- MgGeNb2O8 (space group Cm), Sn_Nb center (site 2 of 2), 1 out of 8: DFT-r2SCAN (remark: doubtful: two programs disagree under PBEsol) maximum local spin moment 0.805 Bohr magnetons
- CoTcCl6 (space group P-31m): rVV10 maximum local spin moment 2.334 Bohr magnetons
- Rb3WO3F3 (space group R3), N_O center, 1 out of 9: DFT-PBEsol (remark: doubtful: differences from other cells or methods may come from unequal k-meshes, smearings or other settings) maximum local spin moment 0.548 Bohr magnetons
- Zr2PtSi2Ge, thin (100)-oriented layer, ca. 8 Å thick, in the ordered crystal's own setting, outermost Ge sites occupied by Ti: DFT-HSE06 maximum local spin moment 1.164 Bohr magnetons